With transition-state theory on r²SCAN+rVV10 (no better than guessing on published processes), we obtain for the initial uptake of (cyclopentadienyl)trimethoxohafnium after the inhibitor (dimethylamino)trimethylsilane (100 Pa; a full layer wherever it stays) on pristine W(110) compared with an amorphous Si3N4 surface carrying 4.3 NH2 and 4.3 NH groups per nm² (under 10 Pa of precursor) (remark: this method missed its lab check on sticking probabilities; first steps on ideal surfaces, not a film's selectivity; one patch of a glass that a learned potential made; the slab has a lower form; this approach missed its lab check on selectivity; uptake on W(110) is rough) a log10 of the ratio of the uptake rate on W(110) to that on Si3N4 at 150 °C of -10.0, a log10 of the ratio of the uptake rate on W(110) to that on Si3N4 at 250 °C of -9.1 and a log10 of the ratio of the uptake rate on W(110) to that on Si3N4 at 350 °C of -8.1.